We ran rev-vdW-DF2 on SiH2Br2 on a C54 TiSi2(131) surface terminated by both Si and Ti atoms (indexed with a < b < c) (remark: an adsorbate has partly split; some starts fell apart, so it may be short-lived) and found that its ΔZPE of adsorption is -0.03 eV, its adsorbate net charge from Bader charge analysis is -0.99 e, its adsorption-induced work function change at a coverage of one adsorbate per 1.11 nm² is 0.20 eV and its highest-frequency harmonic mode of the adsorbate is 2132 cm-1.